Computed values

Sn2GeSi5 [Cm], ε_[001] = +1.6%, uniaxial
functional: r2SCAN meta-GGA
remark: doubtful: the gap is so narrow that the bands may be crossed or inverted
computed band gap: 0.12 eV

PbTiO3 [Amm2]
functional: PBE0
computed band gap: 4.12 eV